DFT results

We ran GGA-PBEsol on Al$_{3}$Ga$_{3}$Sb$_{4}$As$_{2}$ (P3m1, trigonal) and found that its Voigt–Reuss–Hill shear modulus is 31.27 GPa, its Young's modulus E in the Hill approximation is 79.26 GPa, its elastic tensor component C$_{11}$ is 102.8 GPa, its elastic tensor component C$_{12}$ is 37.31 GPa, its elastic tensor component C$_{13}$ is 29.48 GPa and its elastic tensor component C$_{33}$ is 113.2 GPa. When Lu$_{5}$IrIn$_{4}$ (P4/mmm, tetragonal) is calculated with PET-OMat-S (machine-learned potential), the Voigt–Reuss–Hill shear modulus is 30.42 GPa, the Young's modulus E in the Hill approximation is 79.22 GPa, the elastic tensor component C$_{11}$ is 90.71 GPa, the elastic tensor component C$_{12}$ is 61.61 GPa, the elastic tensor component C$_{13}$ is 52.31 GPa and the elastic tensor component C$_{33}$ is 88.21 GPa. We ran MACE-MPA-0 (machine-learned potential) on Pb$_{2}$SnHgSe$_{4}$ (P2/m, monoclinic) and found that its Voigt–Reuss–Hill shear modulus is 10.27 GPa, its Young's modulus E in the Hill approximation is 28.66 GPa, its Poisson's ratio (Hill) is 0.396, its longitudinal wave speed c$_{L}$ in a polycrystal is 2.757 km s⁻¹, its v$_{t}$ (polycrystal) is 1.145 km s⁻¹ and its θ$_{D}$^el is 127.3 K. When BaIrGa6 (P4/mmm) is calculated with SevenNet-0 (machine-learned potential), the Voigt–Reuss–Hill shear modulus is 16.60 GPa, the Young's modulus E in the Hill approximation is 45.94 GPa, the elastic tensor component C$_{11}$ is 93.10 GPa, the elastic tensor component C$_{12}$ is 47.29 GPa, the elastic tensor component C$_{13}$ is 54.77 GPa and the elastic tensor component C$_{33}$ is 94.94 GPa. When BaPtTeS$_{6}$ (P-31m, trigonal) is calculated with PET-OMat-S (machine-learned potential), the Voigt–Reuss–Hill shear modulus is 8.27 GPa, the Young's modulus E in the Hill approximation is 23.02 GPa, the maximum phonon frequency at Γ (simulation cell) is 339.2 cm⁻¹, the E − E(P312 ordering) is 63.97 meV/atom, the Poisson's ratio (Hill) is 0.392 and the longitudinal wave speed c$_{L}$ in a polycrystal is 3.249 km s⁻¹. When Sc$_{4}$Co$_{2}$Sn$_{5}$ (C2/m, monoclinic) is calculated with MACE-MPA-0 (machine-learned potential), the Voigt–Reuss–Hill shear modulus is 34.27 GPa, the Young's modulus E in the Hill approximation is 88.61 GPa, the Poisson's ratio (Hill) is 0.293, the longitudinal wave speed c$_{L}$ in a polycrystal is 4.287 km s⁻¹, the v$_{t}$ (polycrystal) is 2.321 km s⁻¹ and the θ$_{D}$^el is 278.9 K. We ran r²SCAN on K$_{2}$HgGeSe$_{4}$ (I-42m, tetragonal) and found that its Voigt–Reuss–Hill shear modulus is 12.48 GPa, its Young's modulus E in the Hill approximation is 31.93 GPa, its elastic tensor component C$_{11}$ is 39.80 GPa, its elastic tensor component C$_{12}$ is 14.27 GPa and its elastic tensor component C$_{13}$ is 10.09 GPa. We ran MACE-MPA-0 (machine-learned potential) on Mo3Rh2Cu3 (R32) and found that its Voigt–Reuss–Hill shear modulus is 71.47 GPa, its Young's modulus E in the Hill approximation is 193.7 GPa, its elastic tensor component C$_{11}$ is 310.3 GPa, its elastic tensor component C$_{12}$ is 171.0 GPa, its elastic tensor component C$_{13}$ is 181.8 GPa and its elastic tensor component C$_{33}$ is 311.8 GPa. When Ga$_{2}$Se$_{2}$S (Cm, monoclinic) (lattice fixed to that of Sb$_{2}$Se$_{2}$S) is calculated with rev-vdW-DF2 (remark: doubtful: a control may not isolate what it is meant to, or may not be quite as described), the Voigt–Reuss–Hill shear modulus is 9.57 GPa and the Young's modulus E in the Hill approximation is 23.39 GPa. When Au$_{4}$Cu$_{3}$ (Immm, orthorhombic) is calculated with SevenNet-l3i5 (machine-learned potential), the Voigt–Reuss–Hill shear modulus is 27.47 GPa, the Young's modulus E in the Hill approximation is 77.09 GPa, the Poisson's ratio (Hill) is 0.403, the longitudinal wave speed c$_{L}$ in a polycrystal is 3.362 km s⁻¹, the v$_{t}$ (polycrystal) is 1.355 km s⁻¹ and the θ$_{D}$^el is 183.2 K. We ran MACE-MPA-0 (machine-learned potential) on Rb$_{2}$MnI$_{4}$ (I4/mmm, tetragonal) (remark: not the ground state) and found that its Voigt–Reuss–Hill shear modulus is 8.01 GPa, its Young's modulus E in the Hill approximation is 20.37 GPa, its elastic tensor component C$_{11}$ is 29.03 GPa, its elastic tensor component C$_{12}$ is 8.03 GPa, its elastic tensor component C$_{13}$ is 8.65 GPa and its elastic tensor component C$_{33}$ is 25.13 GPa. We ran MACE-MPA-0 (machine-learned potential) on lutetium oxyfluoride (R-3m, rhombohedral) (lattice fixed to that of DyOF) and found that its Voigt–Reuss–Hill shear modulus is 48.99 GPa, its Young's modulus E in the Hill approximation is 124.0 GPa, its elastic tensor component C$_{11}$ is 186.2 GPa, its elastic tensor component C$_{12}$ is 65.24 GPa, its elastic tensor component C$_{13}$ is 65.36 GPa and its elastic tensor component C$_{33}$ is 87.41 GPa.